First-principles data

formula	symmetry	case	theory	result
MnPdO4	P21/c	Ag substituting for Pd, 1 in 6	HSE	calculated widest gap near the Fermi level 0.838 eV; calculated gap between filled and empty levels 0.838 eV; net spin moment of the cell 1 μB; largest spin moment on one atom 2.674 μB
Sc5Sb3PSe	#8	-	PET-OMat-S (machine-learned potential)	transverse speed of sound in a polycrystal 2.852 km/s; elastic Debye temperature 330.9 K